DFT results

- N3Ti2Zr in P-3m1, trigonal, substitutional molybdenum impurity at the zirconium site, 1 in 4: PW91 density of states within about 0.4 eV of the Fermi level 0.402 states/eV per atom
- ordered Si1.5Ge0.5C in P3m1, trigonal, substitutional arsenic impurity at the germanium site, 1 in 4: DFT (PBE) density of states within about 0.4 eV of the Fermi level 0.243 states/eV per atom
- rock-salt hafnium nitride in Fm-3m, cubic, neutral interstitial nitrogen, 32-atom cell: DFT (PBE) density of states within about 0.4 eV of the Fermi level 0.288 states/eV per atom
- C3HfTa2 in Immm, orthorhombic, neutral hafnium vacancy, 30-atom cell: vdW-DF-C09 density of states within about 0.4 eV of the Fermi level 0.238 states/eV per atom
- Co3Re in Imm2, orthorhombic: DFT (PBE) density of states within about 0.4 eV of the Fermi level 1.184 states/eV per atom, spin polarisation near the Fermi level -16.31 %, largest spin moment on one atom 0.957 μB, Drude plasma energy (mean over directions) 4.804 eV, resistivity times mean free path, ρλ (mean over directions) 7.192 10⁻¹⁶ Ω m²
- TiSnSe4 in P2/m, Ga substituting for Sn, 1 in 4: PBE+D3(BJ) density of states within about 0.4 eV of the Fermi level 0.370 states/eV per atom
- infinite-layer FeO2Sr, substitutional phosphorus impurity at the oxygen site, 12.5% P: DFT-LDA density of states within about 0.4 eV of the Fermi level 0.597 states/eV per atom, spin polarisation near the Fermi level -41.73 %, net spin moment of the cell 12.71 μB, largest spin moment on one atom 3.018 μB
- IrO4Ti in Cmmm, orthorhombic, neutral titanium vacancy, 24-atom cell: PW91 density of states within about 0.4 eV of the Fermi level 0.524 states/eV per atom
- NbPdS6Ta in Cm, monoclinic, neutral interstitial palladium, 27-atom cell: rev-vdW-DF2 density of states within about 0.4 eV of the Fermi level 0.236 states/eV per atom
- cubic zirconium carbide: revTPSS density of states within about 0.4 eV of the Fermi level 0.158 states/eV per atom
- CoMnPd3Pt3 in P-4m2, tetragonal: r2SCAN meta-GGA density of states within about 0.4 eV of the Fermi level 0.709 states/eV per atom, spin polarisation near the Fermi level -14.10 %, largest spin moment on one atom 4.029 μB
- PbTa3 in Pm-3n, cubic: revPBE (remark: doubtful) density of states within about 0.4 eV of the Fermi level 0.875 states/eV per atom
- Co5Ir3 in Fmm2, orthorhombic, under -3.6% of biaxial strain in the (100) plane ({11-20} on the underlying hexagonal axes): revTPSS density of states within about 0.4 eV of the Fermi level 1.056 states/eV per atom, spin polarisation near the Fermi level -13.12 %, largest spin moment on one atom 1.618 μB
- Zr2Co2In in P4/mbm: DFT (PBEsol) density of states within about 0.4 eV of the Fermi level 0.980 states/eV per atom
- Ti2HfCN2 in I4/mmm, Sn substituting for Ti, 1 in 10: DFT (PBE) density of states within about 0.4 eV of the Fermi level 0.346 states/eV per atom
- Ir2Pd in I4/mmm, tetragonal, substitutional indium impurity at the iridium site, 1 in 18: PW91 density of states within about 0.4 eV of the Fermi level 1.194 states/eV per atom